First-principles data

With HSE06 hybrid DFT, we obtain for a Co dopant on a Hf site in baddeleyite-type HfO₂ (charge +1, spin 1, about C1 symmetry, nucleus: Hf with 7 O at 2.03 to 2.24 Å, 3.11 Å from the atom with the most spin) (remark: hardly checked against measurements for such a metal; a lower, rearranged state exists; the ground state is unsure; the isotropic part lacks core polarization) an A_iso(¹⁷⁷Hf) of 6.25 MHz and a ¹⁷⁷Hf anisotropic hyperfine parameter b (A∥ = a + 2b) of 0.54 MHz.